Calculated properties

[DFT (PBEsol)] CaGaN (P4/nmm): length of lattice vector a = 3.538 Å, unit cell dimension c = 7.467 Å, mass density = 4.398 g cm⁻³, average nearest-neighbor distance = 2.027 Å, smallest interatomic separation = 1.845 Å; vs experimental value: a = 3.57, c = 7.558 Å (Z phase, filled θ-CuTi type); CaGaN (phase not stated): density = 4.268 g/cm³ (tetragonal, X-ray density)